formula, symmetry, method, largest atomic moment [μB], magnetisation [T], size of the spin polarisation at Fermi level [%], lead of parallel spins over the best other order [meV per magnetic atom]
BaFe2Ge2, I4/mmm, DFT (r2SCAN), 2.77, 0.00, 0.0, -96.6